Calculated properties

| crystal | system | method | remark | effective coordination number of Nd | mean bond length of Nd [Å] | effective coordination number of Hf | mean bond length of Hf [Å] | effective coordination number of O | mean bond length of O [Å] |
|---|---|---|---|---|---|---|---|---|---|
| monoclinic (P21/c) HfO2 with Nd on 6.25% of the cation sites and compensating vacancies on 1.56% of the O sites | clamped to the polar phase's (111) plane at +2% biaxial strain, in its own lowest orientation, one quasi-random Hf30Nd2O63 cell | r²SCAN+rVV10 | - | 6.2 | 2.325 | 6.6 | 2.124 | 3.3 | 2.127 |
| polar orthorhombic (Pca21) HfO2 with Nd on 18.8% of the cation sites and compensating vacancies on 4.69% of the O sites | σ = 0, single SQS configuration, Hf26Nd6O61 | r²SCAN+rVV10 | the polar phase is strongly distorted | 6.9 | 2.381 | 6.5 | 2.129 | 3.3 | 2.152 |